First-principles data

Compound & System & Method & Remark & Result \\
\hline
the 180° domain wall on (100) in polar orthorhombic (Pca21) ZrO2 & with the tetragonal pattern kept and the polar layers in register & r²SCAN+rVV10 & not checked against measurements & γDW 214.8 mJ/m²; domain-wall migration barrier for a one-step shift of the whole wall, with O staying in its cation tetrahedron 63.5 mJ/m²; threshold electric field for barrierless motion of the entire domain wall at 0 K (O stays in its cation tetrahedron) 5.8 MV/cm; polarization change across the domain wall, O staying in its cation tetrahedron 107.4 μC cm⁻²; dilatation normal to the domain wall 2 pm \\
180° polarization domain wall on the (110) plane of orthorhombic HfO2 (space group No. 29, Pca2_1) & a twin that exchanges a and b, by the operation (b,-a,-c) & LDA on r²SCAN+rVV10 geometries & not checked against measurements; the cell's two walls differ & γDW 571.9 mJ/m²; domain-wall migration barrier for a one-step shift of the whole wall, with O staying in its cation tetrahedron 126.1 mJ/m² \\